Y5Si2Se2 (Cmce) by DFT (r2SCAN) → per-atom electron population of the occupied Y(4d) states 2.2, occupied Y 4d band centre relative to EF -2.49 eV, per-atom electron population of the occupied Si(3p) states 3.1, occupied Si 3p band centre relative to EF -2.57 eV, per-atom electron population of the occupied Se(4p) states 4.6, occupied Se 4p band centre relative to EF -4.86 eV
monoclinic intermetallic BaIn2Sn (P21/m) by DFT (r2SCAN) → per-atom electron population of the occupied Sn(5s) states 1.4, occupied Sn 5s band centre relative to EF -7.62 eV, per-atom electron population of the occupied Sn(5p) states 3.0, occupied Sn 5p band centre relative to EF -2.89 eV
monoclinic KNdP4O12 (potassium neodymium tetraphosphate) (P21) by DFT (r2SCAN) → per-atom electron population of the occupied K(3p) states 6.0, occupied K 3p band center relative to the valence band maximum -10.75 eV, per-atom electron population of the occupied Nd(5d) states 1.1, occupied Nd 5d band center relative to the valence band maximum -3.57 eV, per-atom electron population of the occupied P(3p) states 1.1, occupied P 3p band center relative to the valence band maximum -5.62 eV
orthorhombic calcium rhodium palladium phosphide (Ca2RhPdP2) (Pmc21) by DFT (r2SCAN) → per-atom electron population of the occupied Rh(4d) states 8.5, occupied Rh 4d band centre relative to EF -2.70 eV, per-atom electron population of the occupied Pd(4d) states 9.4, occupied Pd 4d band centre relative to EF -3.31 eV, per-atom electron population of the occupied P(3p) states 4.1, occupied P 3p band centre relative to EF -3.20 eV
tetragonal intermetallic La2Ni3RhSn4 (P-4m2) by DFT (r2SCAN) → per-atom electron population of the occupied La(5d) states 2.2, occupied La 5d band centre relative to EF -2.39 eV, per-atom electron population of the occupied La(4f) states 0.2, occupied La 4f band centre relative to EF -1.64 eV, per-atom electron population of the occupied Ni(3d) states 8.9, occupied Ni 3d band centre relative to EF -1.86 eV
Cs3AmSb2O6 (P-3m1) by DFT (r2SCAN) → per-atom electron population of the occupied Sb(5s) states 1.3, occupied Sb 5s band center relative to the valence band maximum -7.86 eV, per-atom electron population of the occupied Sb(5p) states 1.8, occupied Sb 5p band center relative to the valence band maximum -4.36 eV, per-atom electron population of the occupied O(2p) states 5.0, occupied O 2p band center relative to the valence band maximum -3.43 eV
tetragonal intermetallic CuAg4Au4 (I4/mmm) by DFT (r2SCAN) → per-atom electron population of the occupied Cu(3d) states 9.8, occupied Cu 3d band centre relative to EF -2.32 eV, per-atom electron population of the occupied Ag(4d) states 9.9, occupied Ag 4d band centre relative to EF -4.75 eV, per-atom electron population of the occupied Au(5d) states 9.8, occupied Au 5d band centre relative to EF -4.35 eV
TaVC (P3m1) by DFT (r2SCAN) → per-atom electron population of the occupied Ta(5d) states 3.9, occupied Ta 5d band centre relative to EF -3.04 eV, per-atom electron population of the occupied V(3d) states 3.8, occupied V 3d band centre relative to EF -2.30 eV, per-atom electron population of the occupied C(2p) states 3.3, occupied C 2p band centre relative to EF -4.64 eV
trigonal yttrium magnesium aluminum germanide (YMgAlGe2) (P3m1) by DFT (r2SCAN) → per-atom electron population of the occupied Ge(4p) states 3.6, occupied Ge 4p band centre relative to EF -2.69 eV
cubic intermetallic ZrCuAgIn (F-43m) by DFT (r2SCAN) → per-atom electron population of the occupied In(5s) states 1.2, occupied In 5s band centre relative to EF -6.90 eV, per-atom electron population of the occupied In(5p) states 2.8, occupied In 5p band centre relative to EF -3.34 eV
monoclinic Cr(HSeO3)(SeO3)·2H2O (Pc) by r²SCAN+U+rVV10 → per-atom electron population of the occupied O(2p) states 4.9, occupied O 2p band center relative to the valence band maximum -3.94 eV
tetragonal intermetallic NbPd3Al2 (P4/mmm) by DFT (r2SCAN) → per-atom electron population of the occupied Nb(4d) states 4.2, occupied Nb 4d band centre relative to EF -2.10 eV, per-atom electron population of the occupied Pd(4d) states 9.3, occupied Pd 4d band centre relative to EF -4.11 eV, per-atom electron population of the occupied Al(3p) states 2.2, occupied Al 3p band centre relative to EF -4.39 eV